Simulation summary

HSE12s run on Pd4BiAs3 [Imm2, no. 44], (010) slab, 12.0 Å thin film finished: theoretical E_gap = 0.0 eV
GAM run on Sr3CoC3N3 [P6_3/m, no. 176], (0001) slab, 8.0 Å thin film finished: theoretical E_gap = 0.0 eV
PBEsol+D3 run on In4PAs3 [Pmn2_1, no. 31], (100) slab, 4.3 Å thin film finished: theoretical E_gap = 1.6 eV
DFT-HSE06 run on CuP4 [P2_1/c, no. 14], (010) slab, 7.3 Å thin film finished: theoretical E_gap = 0.0 eV
DFT-HSE06 run on TiMo2 [P-3m1, no. 164], (10-10) slab, 7.6 Å thin film finished: theoretical E_gap = 0.0 eV
DFT-PBEsol run on CaZn2GaSi, (100) film, about 8 Å thick (on the ordered crystal's own axes), with Sr for the outermost Ca finished: theoretical E_gap = 0.0 eV
DFT-r2SCAN run on Co2PtNi2, (10-11) slab, approximately 9 Å thick, indexed in the ordered unit cell, with Fe on the outermost Co sites finished: theoretical E_gap = 0.0 eV
HISS run on MgCd4Te5 [R3m, no. 160], (11-20) slab, 6.9 Å thin film finished: theoretical E_gap = 2.7 eV
B1WC run on Li4Tl2Al2Se5S3 [P1, no. 1] finished: theoretical E_gap = 2.6 eV
HSE06+D3 run on AuNbS3 [P2_1/m, no. 11], freestanding sheet, 2-layer finished: theoretical E_gap = 0.7 eV
HSE12s run on orthorhombic SrSnO3 [Pnma], (001) surface, 5.7 Å film finished: theoretical E_gap = 3.8 eV [observed: bulk SrSnO3 (perovskite, Pnma): optical gap 4.06 eV]
HISS run on TiRu6Al5 [Cmmm, no. 65], (010) slab, 12.7 Å thin film finished: theoretical E_gap = 0.0 eV
DFT-HSE06 run on ScFe4Si2 [P4_2/mnm, no. 136], (001) slab, 5.6 Å thin film finished: theoretical E_gap = 0.0 eV
DFT-r2SCAN run on AgCu3In [P-1, no. 2], (001) slab, 6.1 Å thin film finished: theoretical E_gap = 0.0 eV
DFT-r2SCAN run on Hf3Nb3B4 [Amm2, no. 38] finished: theoretical E_gap = 0.0 eV
DFT-HSE06 run on Cs2TeCl4I2 [I4/mmm, no. 139] finished: theoretical E_gap = 2.3 eV
HISS run on Pd7Cu4Ga [P-3m1, no. 164], (10-10) slab, 7.3 Å thin film finished: theoretical E_gap = 0.0 eV
DFT-HSE06 run on KGeNO [Pca2_1, no. 29], (100) slab, 5.7 Å thin film finished: theoretical E_gap = 3.4 eV
DFT-PBEsol run on Pd4Au4Bi, (100) slab, approximately 9 Å thick, indexed in the ordered unit cell, with Cd on the outermost Au sites finished: theoretical E_gap = 0.0 eV
DFT-r2SCAN run on Ti8N3O2 [C2/m, no. 12] finished: theoretical E_gap = 0.0 eV
r2SCAN+SOC run on Sc4C2SSe [P-6m2, no. 187], (11-20) slab, 3.4 Å thin film finished: theoretical E_gap = 1.7 eV
DFT (LDA) run on MgZrNi2Bi2 [I-42d, no. 122], (110) slab, 8.7 Å thin film (remark: doubtful: the gap is so narrow that the bands may be crossed or inverted) finished: theoretical E_gap = 0.0 eV
HSE06+D3 run on AgCrO3F [C2/m, no. 12], freestanding sheet, 1-layer finished: theoretical E_gap = 3.3 eV
DFT-r2SCAN run on RbCaSb [P4/nmm, no. 129], (100) slab, 8.0 Å thin film finished: theoretical E_gap = 1.1 eV
sX-LDA run on CsBiSTe [R3m, no. 160], (11-20) slab, 8.7 Å thin film finished: theoretical E_gap = 2.0 eV
DFT-HSE06 run on Mg2Ga2Al3 [C2/m], (001) surface, 13.3 Å film finished: theoretical E_gap = 0.0 eV
DFT-r2SCAN run on Sr4Mg3Ag, (110) slab, approximately 11 Å thick, indexed in the ordered unit cell, with Ca on the outermost Sr sites finished: theoretical E_gap = 0.0 eV
HISS run on ZnTiO3 [Cmc2_1, no. 36] finished: theoretical E_gap = 4.9 eV [observed: ZnTiO3 (R-3): band gap 3.06 eV]
PBEsol+SOC run on Ni2Se3 [R-3c, no. 167] finished: theoretical E_gap = 0.0 eV
HSE06+D3(BJ) run on HfTiZr2Se2O10 [Cm] finished: theoretical E_gap = 1.3 eV
PBEsol+DMFT run on Sc4TiMnNi6 [P-3m1, no. 164] finished: theoretical E_gap = 0.0 eV
DFT-HSE06 run on Hf6In2N [P-3m1, no. 164] finished: theoretical E_gap = 0.0 eV